First-principles data

Mn2Ir (Cmmm) by r2SCAN, by a search for non-collinear orders → net magnetic moment (non-collinear calculation) 0.26 μB per formula unit
Y2MnFeO6 (yttrium manganese iron oxide) (P21/c, No. 14) by r2SCAN+U, by a search for non-collinear orders → net magnetic moment (non-collinear calculation) 0.00 μB per formula unit
MnRh4Zn3 (Pmmm) by r2SCAN, by a search for non-collinear orders → net magnetic moment (non-collinear calculation) 4.02 μB per formula unit
intermetallic Mn3Fe (Immm, No. 71) by r2SCAN+rVV10, by a search for non-collinear orders → net magnetic moment (non-collinear calculation) 0.00 μB per formula unit
double perovskite La2FeCrO6 (P21/c, No. 14) by r2SCAN+U, by a search for non-collinear orders → net magnetic moment (non-collinear calculation) 2.00 μB per formula unit
MnCr2O4 (Fd-3m) by r2SCAN, by a search for non-collinear orders → net magnetic moment (non-collinear calculation) 0.20 μB per formula unit